DFT results

Calculations on a neutral vacancy on the W sublattice (12-fold site) in a sheet of WSTe (36-atom cell) with LDA yield an electron affinity of 4.78 eV.
Calculations on Nb$_{3}$S (space group Pm-3n, cubic) with r2SCAN yield a Poisson's ratio (Hill average) of 0.300, a longitudinal speed of sound in a polycrystal of 5.886 km/s, a transverse speed of sound in a polycrystal of 3.148 km/s and an elastic Debye temperature of 414.5 K.
Calculations on La$_{8}$Sb$_{2}$Se$_{5}$S (space group Cm, monoclinic) (far pair) with LDA (remark: doubtful: it includes the strain energy of another functional's geometry) yield an interaction energy of the pair (negative for attraction) of 0.040 eV.
Calculations on a neutral Mo-on-Ta antisite defect in TaWMo$_{5}$ (space group I4mm, tetragonal) (35-atom cell) with r2SCAN yield a density of states within about 0.4 eV of the Fermi level of 0.477 states/eV per atom.
Calculations on HfS3SeTa (space group Pm, no. 6) with r2SCAN (remark: doubtful: it includes the strain energy of another functional's geometry) yield a formation energy of -1.41 eV per atom.
With HSE06, we obtain for the (110) surface of LaYAgCu (space group F-43m) (10.2 Å film) a density of states within about 0.2 eV of the Fermi level of 0.772 states/eV per atom.
Calculations on In at the Pd position (10-fold site) in HfPdGa (space group P-62c, hexagonal) (1 in 12) with HSE06 yield a density of states within about 0.4 eV of the Fermi level of 0.254 states/eV per atom.
Calculations on CdGePAs (space group Cc, monoclinic) with HSEsol yield a calculated smallest direct gap of 0.945 eV.
With HSE06, we obtain for FeBiO$_{4}$ (110) (space group I4$_{1}$md, tetragonal) (7.3 Å film) (remark: doubtful: it includes the strain energy of another functional's geometry) a surface energy of 0.64 J/m².
Calculations on TaW$_{2}$Co$_{12}$ (space group I4/m, tetragonal) with PET-OMat-S (machine-learned potential) yield an elastic constant C44 of 148.6 GPa, a highest zone-centre vibration of the computed cell of 255.2 cm⁻¹, an energy of mixing from TaCo4 and WCo4 in the I4/m structure of -0.653 meV/atom, a Poisson's ratio (Hill average) of 0.286, a longitudinal speed of sound in a polycrystal of 5.333 km/s and a transverse speed of sound in a polycrystal of 2.918 km/s.
Calculations on CsRbAuCl (11-20) (space group R3m, rhombohedral) (12.0 Å film) with r2SCAN+D3(BJ) yield an ionization energy of 4.69 eV.
With r2SCAN, we obtain for Nb$_{2}$S (space group P4/nmm, tetragonal) a volume of 17.5 Å³ per atom.